Calculations on BaCa2Sn [Cmcm] with r²SCAN yield a lattice constant a of 5.169 Å, a b lattice parameter of 13.58 Å, a unit cell dimension c of 9.122 Å, a mass density of 3.487 g/cm^3, a ⟨dNN⟩ of 3.384 Å and a shortest Ca–neighbor distance in the first coordination shell of 3.253 Å.
Calculations on InGaAlTe3 [Cm] ((001) plane strained biaxially by +2.4%) with HSE06+D3 yield a lattice constant a of 18.57 Å, a b lattice parameter of 4.258 Å, a unit cell dimension c of 10.87 Å, a mass density of 4.793 g/cm^3, a ⟨dNN⟩ of 2.631 Å and a shortest Te–neighbor distance in the first coordination shell of 2.632 Å.